DFT results

DFT (PBEsol) run on rhombohedral Sc2Zr10Ga4C7Br (R-3m, rhombohedral) finished: bulk elastic modulus = 137 GPa